Simulation summary

DyY2PdIn5 (Amm2)
functional: DFT-HSE06
magnetic moment: 0.57 μB/atom

AgAl$_{4}$ (101) (I4/mmm), slab thickness = 8.5 Å
functional: DFT-r2SCAN
mean distance to the nearest neighbour: 2.704 Å
distance between the film's outermost nuclei: 7.568 Å
shortest distance between two atoms: 2.688 Å